At the rSCAN level, Ca2TiPbO6 [Fm-3m] shows a formation energy of -2.55 eV/atom. At the PET-OMat-S (machine-learned potential) level, Sr3PbSe4 [Pmmm] shows a formation energy of -1.69 eV/atom. According to HSE06 hybrid DFT, Hf4NbMoC6 [C2/m] has a formation energy of -0.82 eV/atom. According to HSE06 hybrid DFT, In5N4As [Imm2] has a formation energy of 0.11 eV/atom. According to r2SCAN meta-GGA, ordered Cd0.2Mg0.8O [I-4m2] has a formation energy of -2.48 eV/atom. According to r2SCAN+rVV10, TaRuP [F-43m] has a formation energy of -0.59 eV/atom. At the MS-PBEl level, Ru2CuAl [P4/mmm] shows a formation energy of -0.16 eV/atom. At the r2SCAN+rVV10 level, CrAu5 [Pmmm] shows a formation energy of -0.05 eV/atom. According to MACE-MPA-0 (machine-learned potential), LaIrIn2 [Cmcm] has a formation energy of -0.59 eV/atom. At the r2SCAN meta-GGA level, Hf4Nb4InSn [Cmmm] shows a formation energy of -0.18 eV/atom. According to optB88-vdW, Sn4S5 [I4/m] has a formation energy of -0.53 eV/atom. At the MS-B86bl level, Ti3MoCuNi [I4/mmm] (remark: doubtful: it includes the strain energy of another functional's geometry) shows a formation energy of -0.20 eV/atom.